Calculated properties

LAK predicts that body-centered tetragonal Sn (space group I4/mmm) ((110) in-plane biaxial strain of +1.2%) (remark: doubtful) has an energy difference ΔE with respect to the unstrained lattice of 0.669 meV per atom.
PBE+D3(BJ) gives RbLaAsCl (space group R3m) (-0.5% biaxial strain in the (0001) plane) an energy difference ΔE with respect to the unstrained lattice of 0.315 meV per atom and a half-trace of the in-plane stress tensor (compression negative) of -0.305 GPa.
r²SCAN predicts that tetragonal ordered Sn0.1Si0.4Ge0.5 (space group I-4m2) ((001) in-plane biaxial strain of -3.6%) has an energy difference ΔE with respect to the unstrained lattice of 29.13 meV per atom and a half-trace of the in-plane stress tensor (compression negative) of -6.032 GPa.
PET-OMAD-S (machine-learned potential) gives a 2D slab of TiPtSe2Te2 (uniaxial strain of +2% parallel to the shortest primitive vector) an energy difference ΔE with respect to the unstrained lattice of 2.083 meV per atom and a 2D uniaxial stress σ (positive in tension) of 0.913 N/m.
SevenNet-0 (machine-learned potential) predicts that tetragonal ordered Hf0.5Zr0.5O2 (space group P-4m2) ((001) in-plane biaxial strain of +1.5%) has an energy difference ΔE with respect to the unstrained lattice of 8.439 meV per atom and a half-trace of the in-plane stress tensor (compression negative) of 7.760 GPa.
LDA predicts that monoclinic SnGeSi2O8 (space group C2) ((001) in-plane biaxial strain of +3%) (remark: doubtful: it includes the strain energy of another functional's geometry) has an energy difference ΔE with respect to the unstrained lattice of 14.69 meV per atom.
SevenNet-l3i5 (machine-learned potential) predicts that monoclinic ZrTi6N7 (space group C2/m) ((001) in-plane biaxial strain of -0.75%) has an energy difference ΔE with respect to the unstrained lattice of 1.854 meV per atom and a half-trace of the in-plane stress tensor (compression negative) of -3.962 GPa.
PBE predicts that Cu2HgSiSe4 (space group I-4) (-2.4% biaxial strain in the (001) plane, other dimensions held) has an energy difference ΔE with respect to the unstrained lattice of 12.08 meV per atom.
PBE predicts that rhombohedral Cu3TeS3Cl (space group R3m) ((0001)-plane biaxial strain: +1.6%, cell clamped out of plane) has an energy difference ΔE with respect to the unstrained lattice of 3.509 meV per atom and a half-trace of the in-plane stress tensor (compression negative) of 1.824 GPa.
WC gives tetragonal BaLiAgGeSe4 (space group I-4) (+1% [001] uniaxial strain) an energy difference ΔE with respect to the unstrained lattice of 0.254 meV per atom and a uniaxial stress (+ tensile, − compressive) of 0.300 GPa.
r²SCAN predicts that hexagonal AcN (space group P6_3mc) ((0001) in-plane biaxial strain of -0.75%) has an energy difference ΔE with respect to the unstrained lattice of 0.676 meV per atom and a half-trace of the in-plane stress tensor (compression negative) of -0.565 GPa.
EAM (force field) gives orthorhombic Ti2TaCo6Al3 (space group Pmm2) ((001) in-plane biaxial strain of +1%) an energy difference ΔE with respect to the unstrained lattice of 1.036 meV per atom and a half-trace of the in-plane stress tensor (compression negative) of 1.167 GPa.
PET-OMAD-S (machine-learned potential) predicts that tetragonal Zn3S2Se (space group I-4m2) ((001) in-plane biaxial strain of -1%) has an energy difference ΔE with respect to the unstrained lattice of 1.094 meV per atom and a half-trace of the in-plane stress tensor (compression negative) of -0.872 GPa.
r²SCAN predicts that Mg8S4Se3Te (space group P3m1) (+0.75% biaxial strain in the (0001) plane) has an energy difference ΔE with respect to the unstrained lattice of 0.747 meV per atom and a half-trace of the in-plane stress tensor (compression negative) of 0.687 GPa.
CHGNet 0.3.0 (machine-learned potential) gives SnSiO4 (space group Cmmm) (+3% biaxial strain in the (001) plane) an energy difference ΔE with respect to the unstrained lattice of 17.98 meV per atom and a half-trace of the in-plane stress tensor (compression negative) of 9.035 GPa.
PET-OMat-S+D3(BJ) (machine-learned potential) predicts that tetragonal LiLaSb2O7 (space group I-4m2) ((001) in-plane biaxial strain of -3%) has an energy difference ΔE with respect to the unstrained lattice of 11.80 meV per atom and a half-trace of the in-plane stress tensor (compression negative) of -4.349 GPa.
MACE-MPA-0 (machine-learned potential) gives orthorhombic ordered W0.5Mo0.5O3 (space group Amm2) (sheared by +3.38% between the [010] and [001] axes) an energy difference ΔE with respect to the unstrained lattice of 1.495 meV per atom and a τ of 1.054 GPa.
rigid-ion Morse (force field) predicts that BaCaTi2O6 (space group Amm2) (-1.5% biaxial strain in the (001) plane, other dimensions held) (remark: doubtful) has an energy difference ΔE with respect to the unstrained lattice of 7.248 meV per atom and a half-trace of the in-plane stress tensor (compression negative) of -6.635 GPa.
GFN1-xTB (tight binding) predicts that a sheet of WS2 (+4.5% uniaxial strain along a shortest lattice vector, other dimensions held) has an energy difference ΔE with respect to the unstrained lattice of 19.45 meV per atom and a 2D uniaxial stress σ (positive in tension) of 4.398 N/m.
PBEsol gives Mo2GaC MAX phase ((0001) in-plane biaxial strain of -2.4%) (remark: doubtful) an energy difference ΔE with respect to the unstrained lattice of 10.26 meV per atom.
rigid-ion Morse (force field) gives monoclinic SnSi2O6 (space group C2) (sheared by +3.6% between the [001] and [010] axes) an energy difference ΔE with respect to the unstrained lattice of 0.880 meV per atom and a τ of 0.553 GPa.
EAM (force field) predicts that monoclinic ordered W0.4Mo0.6 (space group C2/m) (+2% strain along [001], no Poisson relaxation) has an energy difference ΔE with respect to the unstrained lattice of 8.738 meV per atom and a uniaxial stress (+ tensile, − compressive) of 8.656 GPa.
r²SCAN predicts that monoclinic In2Ga3AlAs6 (space group Cm) ((001) in-plane biaxial strain of +1.5%) has an energy difference ΔE with respect to the unstrained lattice of 4.379 meV per atom and a half-trace of the in-plane stress tensor (compression negative) of 1.810 GPa.
EAM (force field) gives trigonal Ni2Al (space group P-3m1) (+1.5% [11-20] uniaxial strain) an energy difference ΔE with respect to the unstrained lattice of 1.154 meV per atom and a uniaxial stress (+ tensile, − compressive) of 2.332 GPa.